First-principles data

| Compound | System | Method | Remark | Result |
|---|---|---|---|---|
| amorphous Si3N4 with 4.3×10¹⁴ cm⁻² NH2 and 4.3×10¹⁴ cm⁻² NH | reaction [C2H3O2]* + Mo(cht)(CO)3 → [C2H3O2]Mo(cht)(CO)2* + CO (Mo(cht)(CO)3 = tricarbonyl(cycloheptatriene)molybdenum) at a full inhibitor layer of acetic acid (bound by AcOH + NH2* → C2H3O2* + NH3; 4.3 per nm²), less one molecule per cell,, 1.16 nm² cell | r²SCAN+rVV10 | not checked against measurements; its edge-sharing tetrahedra may be unusually reactive; one patch of a glass that a learned potential made; the separated products may be too high; the slab has a lower form | overall reaction energy, separated reactants to separated products 0.98 eV |
| splitting of SiF2N(CH3)2* into N(CH3)2* and SiF2* on the NiSi2(111) surface with silicon as the outermost layer | - | optB88-vdW//rev-vdW-DF2 | not checked against measurements | reaction energy E_rxn, non-interacting separate adsorbates 0.34 eV |